compound; symmetry; case; functional; barrier for electrons from silicon by DD-RSH-CAM [eV]; barrier for holes from silicon by DD-RSH-CAM [eV]; limiting barrier from silicon by DD-RSH-CAM [eV]
Sn2GeS6; P-31m; (0001) surface, against: Si; band alignment in DD-RSH-CAM (as a correction to r2SCAN+rVV10); -0.66; 1.98; -0.66